hybrid DFT (HSE06) predicts that As on Ga's site next to O on As's site in zinc-blende GaAs [F-43m] (charge 0, spin 1/2, about C3v symmetry, nucleus: As with 4 Ga at 2.45 to 2.48 Å, 8.31 Å from the atom with the most spin, mean of 6 alike) (remark: this charge is never the stable one; the cell is far too small for this state; the sign means little, as η is near 1) has a quadrupole coupling eQVzz/h of ⁷⁵As of 10.1 MHz and a field-gradient asymmetry η of 0.92.